Relaxed structures from a DFT study of Ti(N(CH3)2)2Cl2 adsorbed on Al-terminated γ-TiAl(110) precovered with 7.3 Cl per nm²

They can include metastable forms and reference structures, such as a clean host or a free molecule. Learned potentials proposed many of the starting structures, and made any amorphous part.

A slab (Al48C4Cl12H12N2Ti37), relaxed in rev-vdW-DF2 with the first 48 atoms held:
115
Lattice="12.1905 0 0 -4.0635 11.2331 0 0 0 30" pbc="T T F"
Al 0 1.404 6
Al 4.064 1.404 6
Al 8.127 1.404 6
Al 0 4.212 6
Al 4.064 4.212 6
Al 8.127 4.212 6
Al 0 7.021 6
Al 4.064 7.021 6
Al 8.127 7.021 6
Al 0 9.829 6
Al 4.064 9.829 6
Al 8.127 9.829 6
Ti 2.032 0 7.404
Ti 6.095 0 7.404
Ti 10.159 0 7.404
Ti 2.032 2.808 7.404
Ti 6.095 2.808 7.404
Ti 10.159 2.808 7.404
Ti -2.032 5.617 7.404
Ti 2.032 5.617 7.404
Ti 6.095 5.617 7.404
Ti -2.032 8.425 7.404
Ti 2.032 8.425 7.404
Ti 6.095 8.425 7.404
Al 0 1.404 8.808
Al 4.064 1.404 8.808
Al 8.127 1.404 8.808
Al 0 4.212 8.808
Al 4.064 4.212 8.808
Al 8.127 4.212 8.808
Al 0 7.021 8.808
Al 4.064 7.021 8.808
Al 8.127 7.021 8.808
Al 0 9.829 8.808
Al 4.064 9.829 8.808
Al 8.127 9.829 8.808
Ti 2.032 0 10.212
Ti 6.095 0 10.212
Ti 10.159 0 10.212
Ti 2.032 2.808 10.212
Ti 6.095 2.808 10.212
Ti 10.159 2.808 10.212
Ti -2.032 5.617 10.212
Ti 2.032 5.617 10.212
Ti 6.095 5.617 10.212
Ti -2.032 8.425 10.212
Ti 2.032 8.425 10.212
Ti 6.095 8.425 10.212
Al 8.119 1.401 11.603
Al -0.014 4.16 11.61
Al 8.128 4.215 11.578
Al 4.074 6.959 11.648
Al -0.011 7.067 11.568
Al 8.12 7.078 11.589
Al 4.041 9.807 11.6
Al 8.107 9.869 11.604
Al 0.008 1.347 11.718
Al 4.11 1.444 11.689
Al 4.078 4.202 11.724
Al 0.04 9.869 11.654
Ti 10.122 5.669 12.842
Ti 1.903 5.569 12.945
Ti 6.187 0.023 12.985
Ti 10.118 2.76 12.985
Ti 6.214 5.642 13.02
Ti 2.029 8.393 13.036
Ti 6.045 8.443 13.003
Ti -2.039 8.598 12.99
Ti 1.997 2.751 13.081
Ti 5.909 11.176 13.103
Ti 2.239 0.035 13.191
Ti 6.245 2.86 13.162
Al 8.075 9.941 14.22
Al -0.078 7.063 14.267
Al 8.566 7.088 14.325
Al 8.362 4.268 14.409
Al 3.743 6.964 14.404
Al 3.984 9.762 14.444
Al 8.189 1.423 14.537
Al -0.557 4.239 14.54
Al -0.365 1.415 14.614
Cl 1.778 4.332 15.032
Cl 2.814 1.493 15.109
Cl 6.456 7.203 15.097
Al 5.176 1.576 15.201
Cl -1.265 9.602 15.198
Al 5.742 4.26 15.531
Al 1.292 9.166 15.461
Ti 6.201 10.909 16.211
Cl -0.795 5.829 16.256
Cl 4.163 5.875 16.419
N -0.458 1.325 16.582
H 8.71 8.468 16.559
H 10.452 3.037 16.715
Cl 7.759 4.707 16.729
Cl 4.267 9.416 16.719
Cl 1.211 11.119 16.731
Cl 8.496 1.324 16.849
H -2.868 11.231 16.876
Cl 4.981 2.917 17.234
C 0.725 0.867 17.347
C -0.913 2.559 17.256
Cl 1.335 8.016 17.319
N 7.21 9.738 17.312
H 1.468 1.678 17.419
H -0.075 3.273 17.351
C 8.183 8.688 17.5
H 7.707 7.756 17.864
H -3.241 8.986 18.242
H 10.916 2.339 18.278
H 0.438 0.603 18.378
H 5.939 11.002 18.491
C 6.61 10.12 18.59
H 5.986 9.307 19.003
H 7.384 10.4 19.327

A slab (Al48C4Cl12H12N2Ti37), relaxed in rev-vdW-DF2 with the first 48 atoms held:
115
Lattice="12.1905 0 0 -4.0635 11.2331 0 0 0 30" pbc="T T F"
Al 0 1.404 6
Al 4.064 1.404 6
Al 8.127 1.404 6
Al 0 4.212 6
Al 4.064 4.212 6
Al 8.127 4.212 6
Al 0 7.021 6
Al 4.064 7.021 6
Al 8.127 7.021 6
Al 0 9.829 6
Al 4.064 9.829 6
Al 8.127 9.829 6
Ti 2.032 0 7.404
Ti 6.095 0 7.404
Ti 10.159 0 7.404
Ti 2.032 2.808 7.404
Ti 6.095 2.808 7.404
Ti 10.159 2.808 7.404
Ti -2.032 5.617 7.404
Ti 2.032 5.617 7.404
Ti 6.095 5.617 7.404
Ti -2.032 8.425 7.404
Ti 2.032 8.425 7.404
Ti 6.095 8.425 7.404
Al 0 1.404 8.808
Al 4.064 1.404 8.808
Al 8.127 1.404 8.808
Al 0 4.212 8.808
Al 4.064 4.212 8.808
Al 8.127 4.212 8.808
Al 0 7.021 8.808
Al 4.064 7.021 8.808
Al 8.127 7.021 8.808
Al 0 9.829 8.808
Al 4.064 9.829 8.808
Al 8.127 9.829 8.808
Ti 2.032 0 10.212
Ti 6.095 0 10.212
Ti 10.159 0 10.212
Ti 2.032 2.808 10.212
Ti 6.095 2.808 10.212
Ti 10.159 2.808 10.212
Ti -2.032 5.617 10.212
Ti 2.032 5.617 10.212
Ti 6.095 5.617 10.212
Ti -2.032 8.425 10.212
Ti 2.032 8.425 10.212
Ti 6.095 8.425 10.212
Al 8.131 1.4 11.583
Al 8.127 4.225 11.588
Al -0.004 7.031 11.62
Al 4.083 6.973 11.579
Al 8.115 7.032 11.581
Al 4.075 9.814 11.576
Al 0.011 1.426 11.702
Al 4.062 1.388 11.712
Al -0.005 4.225 11.693
Al 4.063 4.169 11.674
Al -0.008 9.823 11.696
Al 8.129 9.868 11.652
Ti 2.128 8.337 12.915
Ti 6.104 8.39 12.929
Ti 10.088 0.025 12.995
Ti 6.151 2.785 12.997
Ti 10.112 2.846 13.006
Ti 2.084 5.596 13.042
Ti 6.12 5.591 12.98
Ti 10.074 5.685 13.021
Ti -2.124 8.433 13.002
Ti 2.139 11.173 13.014
Ti 2.029 0.025 13.118
Ti 2.011 2.817 13.107
Al -0.076 6.992 14.316
Al 7.986 7.005 14.325
Al 8.124 4.234 14.45
Al 4.185 6.959 14.384
Al 4.146 9.798 14.404
Al 8.138 1.392 14.454
Al 7.669 9.839 14.473
Al 4.865 1.413 14.819
Al 11.233 1.412 14.93
Al 5.068 4.227 14.993
Al -0.883 4.287 14.974
Cl 2.505 1.425 15.144
Cl 1.779 4.366 15.077
Cl -2.258 9.695 15.143
Al 1.278 9.947 15.155
Cl 4.196 8.413 16.326
Cl 8.098 2.764 16.401
Cl 0.45 8.172 16.363
H 8.571 7.139 16.823
Cl 5.148 0.249 16.908
Cl 11.77 1.002 16.965
Cl 4.679 4.398 17.099
Cl -0.932 4.702 17.091
H 6.942 7.536 17.494
C 7.928 7.119 17.742
H 7.807 6.05 18.008
H 2.188 0.484 18.253
H -1.637 9.949 18.334
H -1.62 7.339 18.44
N 8.55 7.866 18.806
C -1.839 10.847 18.935
Cl 5.862 9.885 19.148
C -2.365 7.322 19.256
H 9.712 6.277 19.597
H -0.991 11.004 19.629
N -3.086 10.71 19.655
H 0.517 1.539 19.794
Ti 7.903 9.286 19.858
H -1.965 7.91 20.097
C 0.625 0.651 20.443
H 11.858 0.501 20.966
H 1.396 0.859 21.207
Cl 7.927 8.694 22.022

A slab (Al48C4Cl12H12N2Ti37), relaxed in rev-vdW-DF2 with the first 48 atoms held:
115
Lattice="12.1905 0 0 -4.0635 11.2331 0 0 0 30" pbc="T T F"
Al 0 1.404 6
Al 4.064 1.404 6
Al 8.127 1.404 6
Al 0 4.212 6
Al 4.064 4.212 6
Al 8.127 4.212 6
Al 0 7.021 6
Al 4.064 7.021 6
Al 8.127 7.021 6
Al 0 9.829 6
Al 4.064 9.829 6
Al 8.127 9.829 6
Ti 2.032 0 7.404
Ti 6.095 0 7.404
Ti 10.159 0 7.404
Ti 2.032 2.808 7.404
Ti 6.095 2.808 7.404
Ti 10.159 2.808 7.404
Ti -2.032 5.617 7.404
Ti 2.032 5.617 7.404
Ti 6.095 5.617 7.404
Ti -2.032 8.425 7.404
Ti 2.032 8.425 7.404
Ti 6.095 8.425 7.404
Al 0 1.404 8.808
Al 4.064 1.404 8.808
Al 8.127 1.404 8.808
Al 0 4.212 8.808
Al 4.064 4.212 8.808
Al 8.127 4.212 8.808
Al 0 7.021 8.808
Al 4.064 7.021 8.808
Al 8.127 7.021 8.808
Al 0 9.829 8.808
Al 4.064 9.829 8.808
Al 8.127 9.829 8.808
Ti 2.032 0 10.212
Ti 6.095 0 10.212
Ti 10.159 0 10.212
Ti 2.032 2.808 10.212
Ti 6.095 2.808 10.212
Ti 10.159 2.808 10.212
Ti -2.032 5.617 10.212
Ti 2.032 5.617 10.212
Ti 6.095 5.617 10.212
Ti -2.032 8.425 10.212
Ti 2.032 8.425 10.212
Ti 6.095 8.425 10.212
Al 8.12 1.404 11.574
Al 8.121 4.231 11.588
Al -0.003 7.021 11.628
Al 4.091 6.98 11.579
Al 8.112 7.035 11.59
Al 4.067 9.805 11.569
Al 0.008 1.428 11.701
Al 4.061 1.386 11.714
Al -0.004 4.228 11.702
Al 4.069 4.168 11.668
Al -0.006 9.82 11.696
Al 8.134 9.861 11.652
Ti 10.068 0.003 12.929
Ti 2.129 8.331 12.921
Ti 6.143 2.789 12.999
Ti 10.091 2.854 12.991
Ti 2.121 5.597 13.035
Ti 6.116 5.598 12.984
Ti 10.066 5.672 13.049
Ti -2.113 8.413 12.983
Ti 6.119 8.411 12.953
Ti 2.139 11.168 13.016
Ti 2.023 0.023 13.112
Ti 2.016 2.819 13.112
Al -0.072 6.949 14.324
Al 7.984 7.018 14.346
Al 8.144 1.386 14.437
Al 4.194 6.981 14.394
Al 4.147 9.802 14.41
Al 8.111 4.225 14.458
Al 7.589 9.861 14.629
Al 4.853 1.408 14.816
Al 11.3 1.437 14.784
Al 5.041 4.23 14.985
Al -0.919 4.262 15.007
Cl 1.81 4.382 15.068
Cl -2.22 9.681 15.079
Cl 2.471 1.422 15.159
Al 1.271 9.94 15.154
Cl 8.084 2.72 16.404
Cl 0.45 8.145 16.358
Cl 4.191 8.445 16.354
Cl 11.628 0.204 16.647
Cl 5.132 0.233 16.908
H 8.421 6.958 16.89
Cl 4.684 4.397 17.099
Cl -0.866 4.378 17.164
H 6.823 7.385 17.607
C 7.803 6.938 17.825
H 2.132 0.175 18.032
H 7.658 5.87 18.077
H -1.696 9.649 18.245
H -1.73 7.064 18.417
C -1.881 10.592 18.778
N 8.477 7.65 18.883
C -2.435 7.065 19.269
Cl 5.816 9.698 19.336
H -1.015 10.802 19.435
H 0.483 1.35 19.515
N -3.108 10.518 19.541
H 9.627 6.022 19.608
Ti 7.9 9.111 19.916
H -1.978 7.635 20.093
C 0.632 0.524 20.236
H 11.894 0.418 20.819
H 1.439 0.806 20.936
Cl 8.097 8.647 22.101

A slab (Al48Cl10Ti36), relaxed in rev-vdW-DF2 with the first 48 atoms held:
94
Lattice="12.1905 0 0 -4.0635 11.2331 0 0 0 30" pbc="T T F"
Al 0 1.404 6
Al 4.064 1.404 6
Al 8.127 1.404 6
Al 0 4.212 6
Al 4.064 4.212 6
Al 8.127 4.212 6
Al 0 7.021 6
Al 4.064 7.021 6
Al 8.127 7.021 6
Al 0 9.829 6
Al 4.064 9.829 6
Al 8.127 9.829 6
Ti 2.032 0 7.404
Ti 6.095 0 7.404
Ti 10.159 0 7.404
Ti 2.032 2.808 7.404
Ti 6.095 2.808 7.404
Ti 10.159 2.808 7.404
Ti -2.032 5.617 7.404
Ti 2.032 5.617 7.404
Ti 6.095 5.617 7.404
Ti -2.032 8.425 7.404
Ti 2.032 8.425 7.404
Ti 6.095 8.425 7.404
Al 0 1.404 8.808
Al 4.064 1.404 8.808
Al 8.127 1.404 8.808
Al 0 4.212 8.808
Al 4.064 4.212 8.808
Al 8.127 4.212 8.808
Al 0 7.021 8.808
Al 4.064 7.021 8.808
Al 8.127 7.021 8.808
Al 0 9.829 8.808
Al 4.064 9.829 8.808
Al 8.127 9.829 8.808
Ti 2.032 0 10.212
Ti 6.095 0 10.212
Ti 10.159 0 10.212
Ti 2.032 2.808 10.212
Ti 6.095 2.808 10.212
Ti 10.159 2.808 10.212
Ti -2.032 5.617 10.212
Ti 2.032 5.617 10.212
Ti 6.095 5.617 10.212
Ti -2.032 8.425 10.212
Ti 2.032 8.425 10.212
Ti 6.095 8.425 10.212
Al 8.105 1.418 11.586
Al 4.076 4.17 11.641
Al 8.114 4.217 11.601
Al 0.001 6.997 11.637
Al 4.095 6.995 11.568
Al 8.107 7.042 11.591
Al 4.061 9.813 11.568
Al 0.017 1.43 11.727
Al 4.067 1.389 11.693
Al -0.009 4.21 11.733
Al -0.001 9.802 11.677
Al 8.136 9.884 11.667
Ti 10.021 0.041 12.947
Ti 2.13 8.309 12.919
Ti 6.122 2.796 13.046
Ti 2.186 5.59 13.04
Ti 6.078 5.623 12.958
Ti 10.053 5.643 13.04
Ti -2.1 8.393 12.966
Ti 6.114 8.458 12.959
Ti 2.102 11.159 13.008
Ti 2.081 0.018 13.081
Ti 2.059 2.827 13.096
Ti 10.059 2.801 13.105
Al 8.051 4.249 14.34
Al -0.066 6.866 14.323
Al 7.978 7.028 14.321
Al 4.195 7.019 14.4
Al 4.104 9.796 14.396
Al 7.974 1.375 14.471
Al 7.598 9.843 14.644
Al 4.771 1.4 14.797
Al 5.009 4.241 14.986
Cl -2.144 9.671 15.034
Cl 2.39 1.424 15.131
Al -1.158 4.277 15.139
Cl 1.788 4.389 15.058
Al 1.222 9.928 15.13
Al 10.574 1.46 15.322
Cl 0.475 8.09 16.318
Cl 4.204 8.532 16.387
Cl 8.669 1.473 16.748
Cl 7.62 11.165 16.653
Cl 5.007 0.206 16.883
Cl 4.734 4.351 17.112
Cl -1.017 4.519 17.274
